Task: estimate the LAK on r2SCAN geometries result for β-Ga2O3 (C2/m) with Ta on 4.17% of the Ga sites (1.6×10²¹ cm⁻³) (periodic array of neutral dopants, site beside 6 O, at the undoped r2SCAN lattice, no spin-orbit coupling) (remark: not checked against measurements).
Answer: Fermi level relative to the conduction band minimum 1.361 eV

Task: estimate the LAK on r2SCAN geometries result for a 3C-SiC crystal (F-43m) with 1.5×10²¹ antimony atoms per cubic centimeter incorporated on 3.12% of its silicon sites (regularly spaced neutral dopants, constrained to the pristine r2SCAN cell, no SO coupling) (remark: not checked against measurements).
Answer: Fermi level relative to the conduction band minimum 0.623 eV

Task: estimate the HSE06 on r2SCAN geometries result for tellurium-doped InAs (F-43m) with a dopant concentration of 5.6×10²⁰ atoms/cm³ (3.12% of the arsenic replaced) (neutral dopant repeated periodically, cell clamped at the dopant-free r2SCAN+rVV10 lattice, SO coupling ignored) (remark: not checked against measurements; the sampled k-points may miss some valleys).
Answer: EF − EC (undoped host with the same number of electrons in jellium) 1.378 eV

Task: estimate the r2SCAN result for Si (Fd-3m) with Bi on 3.12% of the Si sites (1.5×10²¹ cm⁻³) (periodic array of neutral dopants, at the undoped r2SCAN lattice, no spin-orbit coupling) (remark: not checked against measurements).
Answer: EF relative to the CB edge (undoped host, rigid bands, equal number of added electrons) 0.349 eV and Fermi-level density of states N(EF) for the same number of electrons in rigid host bands 7.8e+21 per eV per cm³

Q: What does HSE06 on r2SCAN geometries give for 4H-SiC (P63mc) at a substitutional As doping level of 7.6×10²⁰/cm³ (1.56% of C lattice sites) (periodically repeated neutral dopants, h site coordinated by 4 Si, r2SCAN lattice constants of the pristine host, site symmetry 3m, no SOC) (remark: not checked against measurements; another form is close in energy, and other methods may prefer it)?
A: The EF relative to the CB edge (undoped host, rigid bands, equal number of added electrons) is 0.288 eV and the Fermi-level density of states N(EF) for the same number of electrons in rigid host bands is 5.6e+21 per eV per cm³.

Q: What does LAK on r2SCAN geometries give for 3C-SiC:Te (F-43m, 0.926% of Si sites, [Te] = 4.5×10²⁰ cm⁻³) (regularly spaced neutral dopants, constrained to the pristine r2SCAN cell, no SO coupling) (remark: not checked against measurements)?
A: The Fermi level relative to the conduction band minimum is 0.420 eV.

Q: What does TASK on r2SCAN geometries give for ZnO (P63mc) at a doping level of 1.2×10²¹ cm⁻³ (2.78% substitution of Zn by Nb) (periodic array of neutral dopants, at the undoped r2SCAN lattice, site symmetry m, no spin-orbit coupling) (remark: not checked against measurements; another form is close in energy, and other methods may prefer it)?
A: The EF − EC (undoped host with the same number of electrons in jellium) is 1.150 eV.

Task: estimate the r2SCAN result for In-doped ZnO (P63mc, 2.08% of Zn sites substituted, 8.8×10²⁰ cm⁻³) (regularly spaced neutral dopants, constrained to the pristine r2SCAN cell, no SO coupling) (remark: not checked against measurements).
Answer: EF − EC (undoped host with the same number of electrons in jellium) 1.064 eV

Task: estimate the HSE06 on r2SCAN geometries result for 1.0×10²¹ cm⁻³ As-doped SiC (polytype 4H, P63mc, C-site dopant fraction 2.08%) (periodically repeated neutral dopants, h site coordinated by 4 Si, r2SCAN lattice constants of the pristine host, site symmetry 3m, no SOC) (remark: not checked against measurements; another form is close in energy, and other methods may prefer it).
Answer: EF relative to the CB edge (undoped host, rigid bands, equal number of added electrons) 0.329 eV and Fermi-level density of states N(EF) for the same number of electrons in rigid host bands 6.5e+21 per eV per cm³

Q: What does TASK on r2SCAN geometries give for InGaZnO4 (R3m) with Nb on 6.25% of the Ga sites (7.7×10²⁰ cm⁻³) (crystal with Ga and Zn in separate layers, periodic array of neutral dopants, at the undoped r2SCAN lattice, site symmetry m, no spin-orbit coupling) (remark: not checked against measurements; another form is close in energy, and other methods may prefer it)?
A: The Fermi level relative to the conduction band minimum is 0.897 eV.

Task: estimate the TASK on r2SCAN geometries result for Ge-doped ZnO (P63mc, 1.39% of Zn sites substituted, 5.9×10²⁰ cm⁻³) (regularly spaced neutral dopants, constrained to the pristine r2SCAN cell, no SO coupling) (remark: not checked against measurements).
Answer: Fermi level relative to the conduction band minimum 1.160 eV

Task: estimate the HSE06 on r2SCAN geometries result for a 3C-SiC crystal (F-43m) with 1.8×10²¹ arsenic atoms per cubic centimeter incorporated on 3.7% of its carbon sites (regularly spaced neutral dopants, constrained to the pristine r2SCAN cell, no SO coupling) (remark: not checked against measurements).
Answer: Fermi level relative to the conduction band minimum 0.712 eV